Q: What does r²SCAN ΔSCF on r²SCAN+rVV10 geometries give for an F atom (bonded to Mo, and to Hf of the surface; accepting an H bond from O; F-Mo 2.01 Å, F-surface Hf 2.40 Å) of intact adsorbed MoF6 on (-111)-oriented monoclinic HfO2 with a hydroxylated surface holding 2.3 terminal OH, 2.3 bridged OH and 2.3 H2O per square nanometre (surface coverage 0.76 nm⁻²) (remark: not checked against measurements; a bond of the surface opens)?
A: The F 1s XPS chemical shift referenced to the F atom bonded to Mo in the free MoF6 molecule is -3.08 eV, the initial-state term of ΔE_B(F 1s) relative to F attached to Mo in MoF6 gas is -1.75 eV and the electronic relaxation part of the fluorine 1s XPS shift, referenced to F attached to Mo in MoF6 vapour is -1.33 eV.

Task: estimate the PBEsol ΔSCF on r²SCAN+rVV10 geometries result for an F atom (in a molecule with no bond to the surface; bonded to S; F-S 1.55 Å; one of 2 alike) of intact adsorbed SF4 on amorphous Al2O3 with 7.2 OH groups/nm² (surface coverage 0.90 nm⁻²) (remark: not checked against measurements; one small patch, and a learned potential made the glass; the surface is metastable, as it has a lower form; partly dissociated, with a bond stretched by over 18%; at best metastable, as a reacted form is lower; less sure, as electrons probably drifted into a level that the hole pulls down).
Answer: F 1s core-level shift vs. gas-phase SF4 (F bonded to S, F–S bond length 1.56 Å) -0.59 eV